HSE predicts that Cr₃Na₃Se₈Sn in No. 166 has a computed direct band gap of 0.80 eV.

r2SCAN+rVV10 shifted to the HSE06 gap gives C₁₈H₁₄F₄I₂N₄ in No. 12 a photon energy hν at the 1 per micron onset of direct absorption of 4.27 eV, a computed absorption edge offset above E_g of 0.62 eV, a photon energy hν at the 10 per micron onset of direct absorption of 4.60 eV, a direct-transition absorption coefficient α(589 nm) of 0.00 per μm and a maximum theoretical PV efficiency for a 0.5-micrometer-thick absorber (direct absorption only) of 0.1 %.

r²SCAN predicts that Rb2Zn3F8 in C2/m has a number of 4p electrons per rubidium atom in filled states of 6.0, a centre of gravity of the occupied Rb 4p states with respect to the top of the valence band of -7.75 eV, a number of 3d electrons per zinc atom in filled states of 10, a centre of gravity of the occupied Zn 3d states with respect to the top of the valence band of -2.95 eV, a number of 2p electrons per fluorine atom in filled states of 5.8 and a centre of gravity of the occupied F 2p states with respect to the top of the valence band of -2.39 eV.

r²SCAN gives Ga₄IrPtY₂ in No. 38 an interband imaginary permittivity ε″ at 0.5 eV of 41, an interband imaginary permittivity ε″ at 0.75 eV of 26, an interband imaginary permittivity ε″ at 1 eV of 19, an interband imaginary permittivity ε″ at 1.25 eV of 19, an interband imaginary permittivity ε″ at 1.5 eV of 18 and an interband imaginary permittivity ε″ at 2 eV of 21.